Simulation summary

According to MACE-MPA-0 (machine-learned potential), Al at the Zn position in Zr5ZnSn3 (space group P63/mcm, no. 193) (substitution level 1/4) has a substitution energy of -0.17 eV.
According to SCAN, Fe at the Hf position in AlB2-type hafnium diboride (space group P6/mmm, no. 191) (substitution level 1/8) (remark: doubtful: it includes the strain energy of another functional's geometry) has a substitution energy of 4.86 eV.
At the MACE-MPA-0 (machine-learned potential) level, P at the Mg position in antifluorite dimagnesium germanide (substitution level 1/16) shows a substitution energy of 2.02 eV.
At the OFR2 level, Te at the Se position (site 2 of 2) in ordered HgS0.75Se0.25 (space group P3m1, no. 156) (substitution level 1/6) (remark: doubtful: it includes the strain energy of another functional's geometry) shows a substitution energy of 0.27 eV.
At the vdW-DF level, Al substituting for Pb (site 1 of 2) in SrCaPb2Te4 (space group P2/m) (1 in 8) (remark: doubtful: it includes the strain energy of another functional's geometry) shows a substitution energy of 1.34 eV.
At the HSE06+D3(BJ) level, P at the Se position in Sb2Se2Te (space group R-3m, no. 166) (substitution level 1/14) (remark: doubtful: it includes the strain energy of another functional's geometry) shows a substitution energy of 1.22 eV.
At the r2SCAN level, Ru at the Pt position in L12-ordered Fe3Pt (substitution level 1/8) shows a substitution energy of 1.42 eV.
At the r2SCAN level, Sb at the Te position in BeZn3Te4 (space group P-43m, no. 215) (substitution level 1/16) (remark: doubtful) shows a substitution energy of 1.68 eV.